compound & case & functional & remark & average electron barrier of the two contacts, poled up minus poled down [eV] \\
\hline
orthorhombic (Pca2_1) Hf0.5Zr0.5O2(001) ferroelectric capacitor with Ti-terminated TiN(111) electrodes at zero bias & 8 cation planes thick, ordered alloy, rock-salt TiN strained to fit the film, abrupt single-domain model, polarization counted from cubic fluorite, with Ru in place of the metal of the electrode's first plane at its top interface & TASK on r2SCAN+rVV10 geometries & not checked against measurements & 1.18 \\